Calculated properties

- Mo5SnO8 [#14]: r2SCAN+U mean Bader atomic volume of tin 22.2 Å³, mean Bader atomic volume of molybdenum 12.6 Å³, mean Bader atomic volume of oxygen 12.3 Å³
- In2Pt3PdTe6 [#164]: r2SCAN+rVV10 CIELAB lightness 80, color coordinate a* 0.00, b* value -2, C* (CIELAB color) 2
- PuS2I2 [C2/m]: HSE06 computed band gap 1.34 eV
- SnPt4Ni3 [#139]: r²SCAN net magnetization 0.41 μB per atom
- CsAgIrCl6 [P312]: r2SCAN+rVV10 atomic volume 31.3 Å³ per atom
- Ga3RhRu2 [#123]: r²SCAN Ru 4d partial density of states at the Fermi level per eV per Ru atom 1.35, Rh 4d partial density of states at the Fermi level per eV per Rh atom 0.41, Ga 4s partial density of states at the Fermi level per eV per Ga atom 0.016, Ga 4p partial density of states at the Fermi level per eV per Ga atom 0.11
- BiIrZr [#216]: r2SCAN shifted to the HSE06 gap direct absorption coefficient at 589 nm 11 per μm, ideal solar conversion efficiency of a 0.5 micron thick PV cell without phonon-assisted absorption 28.1 %
- PaNaCsCl6 [#163]: r2SCAN+rVV10 absolute local spin moment on Pa including SOC 0.86 μB, net spin magnetic moment including spin–orbit interaction 0.94 μB per formula unit